formula & system & theory & remark & IP [eV] \\
\hline
BiSbSTe2 & free-standing 2D crystal, two layers, parallel, Te over S & LDA & doubtful & 6.22 \\
PtSSe & free-standing 2D crystal, two layers, parallel, S over S & RPBE & doubtful & 4.53 \\
Tl2O (thallium(I) oxide) & free-standing 2D crystal, two layers, parallel, Tl over Tl & PBE+D3(BJ) & - & 4.50 \\
WS2 (tungsten disulfide) & free-standing 2D crystal, two layers, turned 180°, S over S & LDA & - & 5.74 \\